Simulation summary

## rhombohedral RbNbCl6 (R-3m), I on the Cl site, 1 in 24
PET-OMat-S (machine-learned potential) results
substitution energy: 1.07 eV

## Sr3TaGa2O9 (P-3m1), Si substituting for Ga, 1 in 4
DFT (r2SCAN) results
substitution energy: -4.32 eV

## tetragonal LaIrAl6 (P4/mmm), Zr on the La site, 1 in 4
PBEsol+SOC results
substitution energy: 1.59 eV

## Cs4RhO4 (I4/m), N substituting for O, 1 in 16
DFT (r2SCAN) results
remark: not the ground state
substitution energy: 4.02 eV

## MgZr3C2 (P63/mmc), B substituting for C, 1 in 12
MACE-MPA-0 (machine-learned potential) results
substitution energy: 0.90 eV

## D019 WIr3 (P63/mmc), Ru substituting for W, 1 in 6
r²SCAN+D3(BJ) results
substitution energy: 1.70 eV

## trigonal AcAuAsH (P3m1), Pb on the Au site, 1 in 8
hybrid DFT (HSE06) results
remark: doubtful: it includes the strain energy of another functional's geometry
substitution energy: 3.00 eV

## Pt2Te3 (C2/m), Li substituting for Pt (next to 3 Pt and 3 Te), 1 in 12
DFT (r2SCAN) results
remark: doubtful: it includes the strain energy of another functional's geometry
substitution energy: 0.67 eV

## trigonal ordered Hf0.8Ti0.2S2 (P-3m1), Sb on the Ti site, 1 in 4
vdW-DF2 results
remark: doubtful: it includes the strain energy of another functional's geometry
substitution energy: 4.23 eV

## tetragonal AgGaSe2 (P-4m2), Al on the Ga site, 1 in 8
mBEEF results
remark: doubtful: it includes the strain energy of another functional's geometry
substitution energy: -0.89 eV

## orthorhombic Pb3O4 (Pbam), Ru on the Pb site (site 2 of 2), 1 in 12
DFT (PBEsol) results
substitution energy: 2.10 eV

## tetragonal Nb6WPd (I4/mmm), Zr on the Nb site (next to 12 Nb, 1 Pd and 1 W), 1 in 24
r²SCAN+SOC results
remark: doubtful: it includes the strain energy of another functional's geometry
substitution energy: 0.37 eV

## monoclinic HfMoSb4 (Cm), Bi on the Sb site (next to 3 Hf and 2 Mo), 1 in 32
DFT (PBEsol) results
substitution energy: 0.54 eV

## MgPb5SSe5 (P2/m), P substituting for Se (next to 6 Pb), 1 in 10
vdW-DF2 results
remark: doubtful: it includes the strain energy of another functional's geometry
substitution energy: 2.05 eV

## fluorite-type PtSn2 (Fm-3m), Cd on the Pt site, 1 in 8
DFT (r2SCAN) results
remark: doubtful
substitution energy: 2.46 eV

## orthorhombic CuZnAs (Cmc2_1), S on the As site, 1 in 8
PET-OMAD-S (machine-learned potential) results
substitution energy: -0.28 eV